Simulation summary

Task: estimate the HSE06 hybrid DFT result for YInO3 (space group R-3).
Answer: theoretical minimum direct band gap 4.97 eV, theoretical density 6.16 g cm⁻³ and formation energy with respect to competing phases 56 meV per atom

Q: What does HSE06 hybrid DFT give for InCs<sub>2</sub>F<sub>5</sub> (space group Cmmm, no. 65)?
A: The theoretical minimum direct band gap is 7.28 eV.

Q: What does HSE06 hybrid DFT give for Y<sub>2</sub>CCl<sub>3</sub> (space group C2/m, no. 12)?
A: The theoretical minimum direct band gap is 0.74 eV.

Task: estimate the HSE06 hybrid DFT result for germanium difluoride (space group P2<sub>1</sub>2<sub>1</sub>2<sub>1</sub>, no. 19).
Answer: theoretical minimum direct band gap 5.56 eV

Q: What does HSE06 hybrid DFT give for CuCaICl<sub>2</sub> (space group P-3m1, no. 164)?
A: The theoretical minimum direct band gap is 3.35 eV and the theoretical band gap with SOC is 3.04 eV.

Q: What does HSE06 hybrid DFT give for gallium antimonate (space group P2<sub>1</sub>/c, no. 14)?
A: The theoretical minimum direct band gap is 3.20 eV, the theoretical density is 6.56 g cm⁻³ and the formation energy with respect to competing phases is -100 meV per atom.
Measurements on GaSbO4 (tetragonal, P42/mnm) find a density of 6.57 g/cm³.

Task: estimate the HSE06 hybrid DFT result for Cd<sub>2</sub>AgLuTe<sub>4</sub> (space group I-42m, no. 121).
Answer: theoretical minimum direct band gap 2.27 eV

Q: What does HSE06 hybrid DFT give for AcBa<sub>2</sub>N<sub>2</sub>Cl (space group Cm, no. 8)?
A: The theoretical minimum direct band gap is 1.66 eV and the theoretical band gap with SOC is 1.47 eV.

Q: What does HSE06 hybrid DFT give for PbBa<sub>2</sub>TeO<sub>6</sub> (space group C2/m, no. 12)?
A: The theoretical minimum direct band gap is 4.09 eV, the theoretical band gap with SOC is 2.91 eV, the theoretical density is 7.23 g cm⁻³ and the formation energy with respect to competing phases is -8 meV per atom.

Q: What does HSE06 hybrid DFT give for TlMn<sub>2</sub>AsSe (space group I4mm, no. 107)?
A: The theoretical minimum direct band gap is 1.70 eV.

Task: estimate the HSE06 hybrid DFT result for Pd<sub>2</sub>RbSe<sub>3</sub> (space group P-3m1, no. 164).
Answer: theoretical minimum direct band gap 1.38 eV

Q: What does HSE06 hybrid DFT give for Cs3TlF4 (space group Pm-3m)?
A: The theoretical minimum direct band gap is 5.94 eV.

Q: What does HSE06 hybrid DFT give for karrooite (MgTi2O5) (space group Cmcm)?
A: The theoretical minimum direct band gap is 4.53 eV.
In the lab, it shows a band gap of 3.6 eV (298 K).

Q: What does HSE06 hybrid DFT give for CeCaLi<sub>2</sub>F<sub>8</sub> (space group I-4, no. 82)?
A: The theoretical minimum direct band gap is 4.86 eV.

Task: estimate the HSE06 hybrid DFT result for Ge<sub>2</sub>As<sub>2</sub>Te<sub>5</sub> (space group P-3m1, no. 164).
Answer: theoretical minimum direct band gap 0.59 eV

Task: estimate the HSE06 hybrid DFT result for Sn<sub>2</sub>LiRbO<sub>3</sub> (space group R-3c, no. 167).
Answer: theoretical minimum direct band gap 2.54 eV